Simulation summary

## monoclinic scandium tantalate (space group C2/c)
HSE06 results
shortest Sc–neighbor distance in the first coordination shell: 2.111 Å
longest Sc bond length in the first coordination shell: 2.472 Å

## monoclinic Rb₂YScSe₄ (space group P2/m)
r2SCAN results
shortest Sc–neighbor distance in the first coordination shell: 2.767 Å
longest Sc bond length in the first coordination shell: 2.782 Å

## monoclinic ScAg₃As₂O₈ (space group C2/m)
HSE06 results
shortest Sc–neighbor distance in the first coordination shell: 2.092 Å
longest Sc bond length in the first coordination shell: 2.122 Å

## monoclinic Sc₂InAlN₄ (space group C2/m)
r2SCAN results
shortest Sc–neighbor distance in the first coordination shell: 2.173 Å
longest Sc bond length in the first coordination shell: 2.323 Å